r²SCAN+rVV10 gives La4B2CI5 in C2/m a La 5d orbital occupancy per atom of 2.0, a La 4f orbital occupancy per atom of 0.2, a centroid of the occupied La 4f PDOS (E_F = 0) of -2.65 eV, a B 2p orbital occupancy per atom of 2.3, a C 2p orbital occupancy per atom of 3.0 and an I 5p orbital occupancy per atom of 5.2. r²SCAN+rVV10 gives K2AgVS4 in Fddd a S 3p orbital occupancy per atom of 4.8 and an occupied S 3p band center relative to the valence band maximum of -2.27 eV. r²SCAN+rVV10 predicts that W2MoTe2Se4 in P3m1 has a W 5d orbital occupancy per atom of 5.1, an occupied W 5d band center relative to the valence band maximum of -2.92 eV, a Mo 4d orbital occupancy per atom of 5.2, an occupied Mo 4d band center relative to the valence band maximum of -3.33 eV, a Te 5s orbital occupancy per atom of 1.8 and an occupied Te 5s band center relative to the valence band maximum of -11.37 eV. DFT-r2SCAN predicts that CaPdPtIn in F-43m has a Pd 4d orbital occupancy per atom of 9.5, a centroid of the occupied Pd 4d PDOS (E_F = 0) of -2.83 eV, a Pt 5d orbital occupancy per atom of 9.3, a centroid of the occupied Pt 5d PDOS (E_F = 0) of -2.98 eV, an In 5s orbital occupancy per atom of 1.3 and a centroid of the occupied In 5s PDOS (E_F = 0) of -5.95 eV. DFT-r2SCAN predicts that Zr6AlC4 in Cmcm has a Zr 4d orbital occupancy per atom of 2.8, an Al 3p orbital occupancy per atom of 2.4, a centroid of the occupied Al 3p PDOS (E_F = 0) of -1.78 eV, a C 2p orbital occupancy per atom of 3.3 and a centroid of the occupied C 2p PDOS (E_F = 0) of -2.78 eV. DFT-r2SCAN predicts that Hf3Pt4Bi4 in I-42m has a Bi 6p orbital occupancy per atom of 3.5 and an occupied Bi 6p band center relative to the valence band maximum of -3.20 eV. DFT-r2SCAN gives Pd3Ge in Cmcm a Pd 4d orbital occupancy per atom of 9.3, a centroid of the occupied Pd 4d PDOS (E_F = 0) of -2.96 eV, a Ge 4s orbital occupancy per atom of 1.4, a centroid of the occupied Ge 4s PDOS (E_F = 0) of -9.59 eV, a Ge 4p orbital occupancy per atom of 2.6 and a centroid of the occupied Ge 4p PDOS (E_F = 0) of -4.59 eV. r²SCAN+rVV10 predicts that Cs3Y2BiSe6 in C2/m has a Cs 5p orbital occupancy per atom of 6.0, an occupied Cs 5p band center relative to the valence band maximum of -8.25 eV, an Y 4d orbital occupancy per atom of 1.7, a Bi 6s orbital occupancy per atom of 2.0, an occupied Bi 6s band center relative to the valence band maximum of -9.68 eV and a Bi 6p orbital occupancy per atom of 2.2. r²SCAN+rVV10 gives BaCeAuSe2S in Cmcm a Ba 5p orbital occupancy per atom of 6.0, an occupied Ba 5p band center relative to the valence band maximum of -13.73 eV, a Ce 5d orbital occupancy per atom of 1.9, a Ce 4f orbital occupancy per atom of 1.3, an occupied Ce 4f band center relative to the valence band maximum of -0.25 eV and an Au 5d orbital occupancy per atom of 9.6. DFT-r2SCAN gives NiPdGa in P4/nmm a Ni 3d orbital occupancy per atom of 8.9, a centroid of the occupied Ni 3d PDOS (E_F = 0) of -1.54 eV, a Pd 4d orbital occupancy per atom of 9.3, a centroid of the occupied Pd 4d PDOS (E_F = 0) of -3.06 eV, a Ga 4s orbital occupancy per atom of 1.2 and a centroid of the occupied Ga 4s PDOS (E_F = 0) of -7.19 eV. DFT-r2SCAN predicts that MnFeIrSi in F-43m has a Si 3p orbital occupancy per atom of 3.1 and a centroid of the occupied Si 3p PDOS (E_F = 0) of -5.22 eV. DFT-r2SCAN predicts that PdGaAl in I4mm has an Al 3p orbital occupancy per atom of 2.0 and a centroid of the occupied Al 3p PDOS (E_F = 0) of -4.86 eV. r²SCAN+U gives CsCaUI6 in P-31c a Cs 5p orbital occupancy per atom of 6.0, an occupied Cs 5p band center relative to the valence band maximum of -8.65 eV, a U 6d orbital occupancy per atom of 1.8, a U 5f orbital occupancy per atom of 3.2, an occupied U 5f band center relative to the valence band maximum of -0.07 eV and an I 5p orbital occupancy per atom of 5.5. DFT-r2SCAN predicts that Pt2NbGe in Pmma has a Ge 4p orbital occupancy per atom of 2.7 and a centroid of the occupied Ge 4p PDOS (E_F = 0) of -4.04 eV. r²SCAN+U+rVV10 predicts that BaCu2MnCl8 in C2/m has a Cl 3p orbital occupancy per atom of 5.6 and an occupied Cl 3p band center relative to the valence band maximum of -2.31 eV. DFT-r2SCAN gives magnesium metavanadate in P21 a V 3d orbital occupancy per atom of 2.9, an occupied V 3d band center relative to the valence band maximum of -4.02 eV, an O 2p orbital occupancy per atom of 4.8 and an occupied O 2p band center relative to the valence band maximum of -3.05 eV. DFT-r2SCAN predicts that RhPdPtSn in F-43m has a Sn 5s orbital occupancy per atom of 1.3, a centroid of the occupied Sn 5s PDOS (E_F = 0) of -8.49 eV, a Sn 5p orbital occupancy per atom of 2.5 and a centroid of the occupied Sn 5p PDOS (E_F = 0) of -4.51 eV. DFT-r2SCAN gives ilmenite-type lithium metaarsenate an As 4s orbital occupancy per atom of 0.7, an occupied As 4s band center relative to the valence band maximum of -9.04 eV, an As 4p orbital occupancy per atom of 1.2, an occupied As 4p band center relative to the valence band maximum of -4.96 eV, an O 2p orbital occupancy per atom of 5.0 and an occupied O 2p band center relative to the valence band maximum of -2.20 eV. DFT-r2SCAN predicts that Ba2PtAu6Zn in C2/m has a Ba 5p orbital occupancy per atom of 6.0, a centroid of the occupied Ba 5p PDOS (E_F = 0) of -14.04 eV, a Pt 5d orbital occupancy per atom of 9.3, a centroid of the occupied Pt 5d PDOS (E_F = 0) of -2.77 eV, an Au 5d orbital occupancy per atom of 9.8 and a centroid of the occupied Au 5d PDOS (E_F = 0) of -4.68 eV. DFT-r2SCAN predicts that Gd3NiGa5 in P-62m has a Ga 4s orbital occupancy per atom of 1.0, a centroid of the occupied Ga 4s PDOS (E_F = 0) of -6.65 eV, a Ga 4p orbital occupancy per atom of 2.2 and a centroid of the occupied Ga 4p PDOS (E_F = 0) of -2.76 eV. DFT-r2SCAN gives RbErP2O7 in P21/c a Rb 4p orbital occupancy per atom of 6.0, an occupied Rb 4p band center relative to the valence band maximum of -8.51 eV, an Er 5d orbital occupancy per atom of 1.2, an occupied Er 5d band center relative to the valence band maximum of -3.38 eV, a P 3p orbital occupancy per atom of 1.1 and an occupied P 3p band center relative to the valence band maximum of -4.94 eV. r²SCAN+rVV10 gives RbTl2GeS3 in C2/m a Rb 4p orbital occupancy per atom of 6.0, an occupied Rb 4p band center relative to the valence band maximum of -10.78 eV, a Tl 6s orbital occupancy per atom of 1.9, an occupied Tl 6s band center relative to the valence band maximum of -4.52 eV, a Tl 6p orbital occupancy per atom of 0.9 and a Ge 4s orbital occupancy per atom of 1.2. DFT-r2SCAN predicts that Ca6InAl2 in Immm has an In 5s orbital occupancy per atom of 1.6, a centroid of the occupied In 5s PDOS (E_F = 0) of -4.94 eV, an In 5p orbital occupancy per atom of 3.6, a centroid of the occupied In 5p PDOS (E_F = 0) of -0.99 eV, an Al 3p orbital occupancy per atom of 3.2 and a centroid of the occupied Al 3p PDOS (E_F = 0) of -1.32 eV. DFT-r2SCAN gives MnNiPtAl in I-4m2 a Mn 3d orbital occupancy per atom of 5.6, a centroid of the occupied Mn 3d PDOS (E_F = 0) of -3.08 eV, a Ni 3d orbital occupancy per atom of 8.9, a centroid of the occupied Ni 3d PDOS (E_F = 0) of -2.26 eV, a Pt 5d orbital occupancy per atom of 9.0 and a centroid of the occupied Pt 5d PDOS (E_F = 0) of -4.41 eV. r²SCAN+rVV10 predicts that vacancy-ordered layered perovskite caesium bismuth bromide has a Cs 5p orbital occupancy per atom of 6.0, an occupied Cs 5p band center relative to the valence band maximum of -7.13 eV, a Bi 6s orbital occupancy per atom of 2.0, an occupied Bi 6s band center relative to the valence band maximum of -9.50 eV, a Bi 6p orbital occupancy per atom of 2.1 and a Br 4p orbital occupancy per atom of 5.5. r²SCAN+rVV10 predicts that C17H18N2OS in P-1 has a N 2p orbital occupancy per atom of 3.6, an occupied N 2p band center relative to the valence band maximum of -6.16 eV, a S 3p orbital occupancy per atom of 4.4 and an occupied S 3p band center relative to the valence band maximum of -1.19 eV. DFT-r2SCAN gives La2MgPt4Zn3 in P-4m2 a Zn 3d orbital occupancy per atom of 9.9 and a centroid of the occupied Zn 3d PDOS (E_F = 0) of -7.38 eV. DFT-r2SCAN gives Sc6Rh2In in Immm a Sc 3d orbital occupancy per atom of 1.8, a centroid of the occupied Sc 3d PDOS (E_F = 0) of -1.57 eV, a Rh 4d orbital occupancy per atom of 8.4, a centroid of the occupied Rh 4d PDOS (E_F = 0) of -2.96 eV, an In 5s orbital occupancy per atom of 1.3 and a centroid of the occupied In 5s PDOS (E_F = 0) of -5.94 eV. r²SCAN+rVV10 gives C12H19N3O5 in C2 a C 2p orbital occupancy per atom of 2.6, an occupied C 2p band center relative to the valence band maximum of -5.14 eV, a H 1s orbital occupancy per atom of 0.6, an occupied H 1s band center relative to the valence band maximum of -5.36 eV, an O 2p orbital occupancy per atom of 4.7 and an occupied O 2p band center relative to the valence band maximum of -3.54 eV. DFT-r2SCAN gives ordered Ba0.25Sr0.25Ca0.5 in P4mm a Ba 5p orbital occupancy per atom of 6.0 and a centroid of the occupied Ba 5p PDOS (E_F = 0) of -14.63 eV. r²SCAN+rVV10 gives CsAgZrS3 in P21/m a Cs 5p orbital occupancy per atom of 6.0, an occupied Cs 5p band center relative to the valence band maximum of -8.39 eV, an Ag 4d orbital occupancy per atom of 9.7, an occupied Ag 4d band center relative to the valence band maximum of -4.05 eV, a Zr 4d orbital occupancy per atom of 2.6 and a S 3p orbital occupancy per atom of 4.8. DFT-r2SCAN gives Y2AgAl3 in Fmmm an Y 4d orbital occupancy per atom of 2.2, a centroid of the occupied Y 4d PDOS (E_F = 0) of -1.98 eV, an Ag 4d orbital occupancy per atom of 9.7, a centroid of the occupied Ag 4d PDOS (E_F = 0) of -5.36 eV, an Al 3p orbital occupancy per atom of 2.4 and a centroid of the occupied Al 3p PDOS (E_F = 0) of -2.41 eV.